## B2 Ba1 Mg1 O5 (space group C2, no. 5), (100) plane strained biaxially by -1%
PBEsol results
theoretical smallest direct gap: 4.727 eV

## C1 O1 Ta2 (space group P3m1, no. 156)
r²SCAN results
phonon-limited resistivity at 300 K: 57.6 μΩ cm

## C1 O2 (space group C2, no. 5)
r²SCAN results
lattice constant a: 6.034 Å
lattice constant b: 9.967 Å
lattice constant c: 3.991 Å
density: 2.671 g/cm³
mean distance to the nearest neighbour: 1.382 Å
β of the conventional cell: 114.3 °
expt.: C1 O2 (solid, Pa-3): density 1.56 g/cm³ (solid)

## Bi1 F4 Na1 (space group I4_1/amd, no. 141)
HSE06 results
elastic constant C33: 140.3 GPa
elastic constant C44: 24.24 GPa
Poisson's ratio (Hill average): 0.327
longitudinal speed of sound in a polycrystal: 4.026 km/s
transverse speed of sound in a polycrystal: 2.041 km/s
elastic Debye temperature: 279.6 K

## Li1 Mg1 P1 (space group P6_3mc, no. 186)
LAK results
hole mass (harmonic mean over directions): 0.581 m_e

## Al1 Lu1 O6 Y2 (space group R-3, no. 148), (10-10) plane strained biaxially by +1%
HSE06 results
theoretical smallest direct gap: 5.872 eV

## Cd2 Se1 Te2 Zn1 (space group P3m1, no. 156)
WC results
remark: doubtful: it includes the strain energy of another functional's geometry
formation energy: -0.44 eV per atom

## N1 V2 W1 (space group C2/m, no. 12)
LDA results
remark: doubtful: it includes the strain energy of another functional's geometry
formation energy: -0.76 eV per atom

## C1 N2 Ni1 (space group Cmcm, no. 63)
LDA results
largest spin moment on one atom: 0.672 μB

## RbKZnSn (space group P21/m), +1.2% biaxial strain in the (001) plane
PBEsol results
remark: without LO-TO splitting
highest zone-center phonon: 234 cm⁻¹

## Ca2 Cl5 Rb1 (space group Immm, no. 71)
SCAN+rVV10 results
electron effective mass: 0.90 electron masses

## stannite-type Cu2CdSnTe4
HSE06 results
theoretical smallest direct gap: 0.740 eV

## Fe (space group Fm-3m, no. 225)
PBEsol+DMFT results
largest lasting moment of a d shell in the paramagnet: 0.618 μB
largest instantaneous moment of a d shell: 1.918 μB
mass enhancement of the quasiparticles: 1.897

## CrAu4 (space group C2/m)
PBEsol results
magnetic moment: 0.00 μB per atom

## P2 Sc1 Y1 (space group P4/mmm, no. 123)
HSE06 results
remark: doubtful: it includes the strain energy of another functional's geometry
energy of mixing from ScP and YP in the Fm-3m structure: 52.62 meV/atom

## F6 Ni1 Sn1 (space group R-3, no. 148)
LDA results
largest spin moment on one atom: 1.677 μB